First-principles data

| Crystal | Symmetry | Case | Functional | Remark | Surface energy per unit area [J/m^2] |
|---|---|---|---|---|---|
| Au₂Zn₂In(100) surface | P4/mbm | 3.9 Å film | PET-OMat-S (machine-learned potential) | - | 0.69 |
| LaAg₂Zn(11-20) surface | R-3m | 6.9 Å film | rev-vdW-DF2 | doubtful: it includes the strain energy of another functional's geometry | 1.01 |